DFT results

With r2SCAN+rVV10, we obtain for one CH4 molecule on free-standing graphene with a 16-atom hole (four rings, fused as in pyrene) whose 10 rim atoms are replaced by O (remark: r2SCAN+rVV10 missed its lab check on the few such cases measured) an E_ads (physisorption, negative = bound) of -0.126 eV.
Calculations on a lone HF molecule on free-standing 2D h-BN with an 16-atom vacancy of four rings in a pyrene arrangement, the pore rim of 10 atoms each carrying one H (relaxed defect asymmetric between its two sides, one designated the upper) with HSE06-D3(BJ) on r2SCAN+rVV10 geometries (remark: r2SCAN+rVV10 missed its lab check on the few such cases measured) yield an adsorption energy (in its physisorption well on the way out below, negative if bound) of -0.250 eV and an adsorption energy (in its physisorption well on the upper side on the way in, negative if bound) of -0.214 eV.